crystal; system; method; remark; result
fluorine-terminated anatase TiO2(101) (5.2 terminal F/nm², 5.2 bridging F/nm²); "surface Ti atom (bonded to 2 F and 4 O, and to O of the adsorbate; 1.4 Å below the adsorbate-free surface's top heavy atom) beside intact adsorbed iPrOH, 0.86 nm⁻² coverage"; PBEsol ΔSCF on r2SCAN+rVV10 geometries; "its lab check passed, but had no case like this; its calibration, in a metal, may not carry over; less sure, as electrons probably drifted into a level that the hole pulls down; functionals disagree widely; less sure for a transition metal in a compound"; core-level Ti 2p3/2 binding energy (from the vacuum level of the adsorbate-free surface, calibrated to one measured line) 465.26 eV
metal-insulator-metal stack of monoclinic (010) HfO2 with (001) TiN electrodes and an additional oxygen dose of 7.5 × 10¹⁴ atoms/cm²; "Ti atom (bonded to 3 O at 1.85 to 2.17 Å, 3 N at 2.05 to 2.63 Å and 1 F at 2.47 Å; bonded to the added F; 0.9 Å outside the electrode's outer plane) at interstitial F (0.6 Å outside the electrode's outer plane) in a stack"; LAK ΔSCF on r2SCAN geometries; "atoms' shifts narrowly missed their lab check; one small model of the interface; includes a wider rearrangement of the stack; atoms move off their sites"; "core-level Ti 2p3/2 binding energy (from the Fermi level, calibrated to one measured line) 456.31 eV; core-level Ti 2p binding-energy shift (relative to the mean line inside the electrode without the defect) 1.29 eV"